Simulation summary

gaseous Cu(hfac)2(OMe2), hfac: hexafluoroacetylacetonato / ωB97M-V//PBE0-D3(BJ) / ground-state multiplicity: 2
gaseous Fe(acac)2⁻, anion of: bis(acetylacetonato)iron / ωB97M-V//ωB97X-D3(BJ) (remark: spin-contaminated) / ground-state spin multiplicity (2S + 1): 4
gaseous Sc(NH2), name: amidoscandium / ωB97M-V//ωB97X-D3(BJ) / ground-state spin multiplicity (2S + 1): 1
gaseous V(NHtBu)4 / ωB97M-V//PBE0-D3(BJ) / ground-state multiplicity: 2
gaseous TaS, name: tantalum monosulfide / ωB97M-V//ωB97X-D3(BJ) (remark: a ground state's spin is unsure) / ground-state spin multiplicity (2S + 1): 2
gaseous ScCp, name: (cyclopentadienyl)scandium / ωB97M-V//ωB97X-D3(BJ) / ground-state spin multiplicity (2S + 1): 3
gaseous Al(CF3)Cl⁻, anion of: chloro(trifluoromethyl)aluminium / ωB97M-V//ωB97X-D3(BJ) / ground-state spin multiplicity (2S + 1): 1
gaseous RuOCl3⁺, cation of: trichlorooxoruthenium / ωB97M-V//ωB97X-D3(BJ) / ground-state spin multiplicity (2S + 1): 3
gaseous Ir(OAc)⁻, rearranged, anion of: (acetato)iridium / ωB97M-V//ωB97X-D3(BJ) (remark: a ground state's spin is unsure) / ground-state spin multiplicity (2S + 1): 2
gaseous NbOBr, name: bromooxoniobium / ωB97M-V//ωB97X-D3(BJ) / ground-state spin multiplicity (2S + 1): 3
gaseous Rh(NH2)⁺, cation of: amidorhodium / ωB97M-V//ωB97X-D3(BJ) / ground-state spin multiplicity (2S + 1): 4
gaseous CoH(OH)(CO)3 / ωB97M-V//ωB97X-D3(BJ) / spin multiplicity of the ground state: 2
gaseous Ir(SiH3)(CO)3, name: tricarbonyl(silyl)iridium / ωB97M-V//ωB97X-D3(BJ) / ground-state spin multiplicity (2S + 1): 1
gaseous CoH(CO)2⁻, anion of: dicarbonylhydridocobalt / ωB97M-V//ωB97X-D3(BJ) / ground-state spin multiplicity (2S + 1): 2
gaseous RuH2(CO)2⁻, anion of: dicarbonyldihydridoruthenium / ωB97M-V//ωB97X-D3(BJ) / ground-state spin multiplicity (2S + 1): 2
gaseous Zr(MeCp)(OMe), name: methoxo(methylcyclopentadienyl)zirconium / ωB97M-V//ωB97X-D3(BJ) / ground-state spin multiplicity (2S + 1): 3
gaseous IrH(acac)(OH), acac: acetylacetonate / ωB97M-V//ωB97X-D3(BJ) / spin multiplicity of the ground state: 1
gaseous Ru(CO)2(PH3), name: dicarbonyl(phosphine)ruthenium / ωB97M-V//ωB97X-D3(BJ) / ground-state spin multiplicity (2S + 1): 1
gaseous NbO(OMe)⁻, anion of: methoxooxoniobium / ωB97M-V//ωB97X-D3(BJ) (remark: a ground state's spin is unsure) / ground-state spin multiplicity (2S + 1): 4
gaseous SiOCl⁺, cation of: chlorooxosilicon / ωB97M-V//ωB97X-D3(BJ) / ground-state spin multiplicity (2S + 1): 1
gaseous Co(OAc)2⁺, cation of: bis(acetato)cobalt / ωB97M-V//ωB97X-D3(BJ) / ground-state spin multiplicity (2S + 1): 3
gaseous WOF⁺, cation of: fluorooxotungsten / ωB97M-V//ωB97X-D3(BJ) / ground-state spin multiplicity (2S + 1): 3
gaseous SO, name: sulfur monoxide / ωB97M-V//ωB97X-D3(BJ) / ground-state spin multiplicity (2S + 1): 3
gaseous VI2, name: vanadium diiodide / ωB97M-V//ωB97X-D3(BJ) / ground-state spin multiplicity (2S + 1): 4